crystal, symmetry, case, functional, remark, result
Ni₆S₂Si(1 0 0) surface, I4mm, slab thickness = 3.5 Å, r2SCAN+rVV10, -, computed band gap 0.00 eV
Ag₃BiCsRb₂Sb, R3m, -, PBEsol, -, formation energy -0.28 eV/atom
HfPt₂S₆, R3̄, -, vdW-DF3-opt1, -, hole mass (harmonic mean over directions) 1.243 m_e
AuBiTe₃, Cmc2₁, -, PET-OMAD-S+D3(BJ) (machine-learned potential), -, highest zone-centre vibration of the computed cell 166.9 cm⁻¹
Al₂AuLaPt(1 0 0) surface, P4/nmm, slab thickness = 4.4 Å, HSE06, doubtful: it includes the strain energy of another functional's geometry, surface energy 1.20 J/m2
NbSbTa₂, P4₂/mmc, -, MS-PBEl, -, density of states within about 0.4 eV of the Fermi level 0.564 states/eV per atom
Mg5Ag4Zn, P4/mmm, "(110) surface, 9.4 Å film", HSE06, -, density of states within about 0.2 eV of the Fermi level 0.286 states/eV per atom
Hf2IrNi3Si4, P-4m2, -, SOGGA, -, density of states within about 0.4 eV of the Fermi level 0.342 states/eV per atom
cubic CaSiO3 perovskite, Pm-3m, "Co substituting for Ca, 1 in 7", HSE06, doubtful: the cell's symmetry or starting geometry may have kept it from a lower structure, substitution energy 5.26 eV
AlSiTe, R3̄m, -, HSE06, -, computed band gap 1.50 eV
W2Mo4NbCrC8, Cm, -, PBEsol, -, volume 10.1 Å³/atom
AuBaGe₂(0 0 1) surface, Cmcm, slab thickness = 4.5 Å, r2SCAN, doubtful, density of states within about 0.2 eV of the Fermi level 0.596 states/eV per atom